Calculations on interstitial H near the interfaces of HfO2 on an interfacial SiO2 layer on Si(001) (SiO2/Si(001) interface 1 (upper Si face), 1.6 Å into the a-SiO2, bound to 1 Si in the +1 charge state and 1 Si in the -1 state) with DFT-HSE06 (remark: one site in one model; shallow levels aren't counted; probably a metastable form) yield a ground-state charge state in the p-type limit (EF at the Si VBM) of 1 e and a stable defect charge at the n-type limit of the Si gap (EF = E_CBM) of -1 e.
With HISS, we obtain for a Si dangling bond (backed by three Si, a model of the Pb1 centre) near the interface of SiO2 on Si(001) under 1.5% biaxial tension (1.1 Å deep in Si, measured from interface 1) (remark: one site in one model; shallow levels aren't counted) a ground-state charge state in the p-type limit (EF at the Si VBM) of 1 e and a stable defect charge at the n-type limit of the Si gap (EF = E_CBM) of 0.00 e.
With HISS, we obtain for an interstitial H atom near the interface of an Al2O3 layer on Si(001) (0.2 Å into the Si from interface 2, the lower (001) face of Si against Al2O3, bonded to 1 O at charge +1, bonded to 1 Si at charge -1) (remark: one site in one model; shallow levels aren't counted; its depth differs with its charge) a ground-state charge state in the p-type limit (EF at the Si VBM) of 1 e and a stable defect charge at the n-type limit of the Si gap (EF = E_CBM) of -1 e.
Calculations on near-interface O vacancy in HfO2/Si(001) (interface 2 (bottom Si(001) face against a-HfO2), d = 3.2 Å into the HfO2, site bonded to 3 Hf atoms) with HISS (remark: one site in one model; shallow levels aren't counted; a lower structure may be missing) yield a ground-state charge state in the p-type limit (EF at the Si VBM) of 2 e and a stable defect charge at the n-type limit of the Si gap (EF = E_CBM) of 0.00 e.
Calculations on Si dangling bond back-bonded to two Si and one O near the interface of the Hf0.5Zr0.5O2/SiO2/Si(001) stack (0.6 Å deep in Si, interface 1, top SiO2/Si(001) interface) with TASK (remark: one site in one model; shallow levels aren't counted) yield a ground-state charge state in the p-type limit (EF at the Si VBM) of 1 e and a stable defect charge at the n-type limit of the Si gap (EF = E_CBM) of 0.00 e.
With HISS, we obtain for near-interfacial V_N (H added) in Si3N4/Si(001) (0.1 Å deep in Si, measured from interface 1) (remark: one site in one model; shallow levels aren't counted; includes a wider rearrangement of the stack) a ground-state charge state in the p-type limit (EF at the Si VBM) of 2 e and a stable defect charge at the n-type limit of the Si gap (EF = E_CBM) of 0.00 e.
With DFT-r2SCAN, we obtain for interstitial H near the interface of Si4O5N2 on Si(001) (0.5 Å into the amorphous Si4O5N2 from interface 1, bonded to 1 Si at charge +1, bonded to 1 Si at charge -1) (remark: one site in one model; shallow levels aren't counted; includes a wider rearrangement of the stack) a ground-state charge state in the p-type limit (EF at the Si VBM) of 1 e and a stable defect charge at the n-type limit of the Si gap (EF = E_CBM) of -1 e.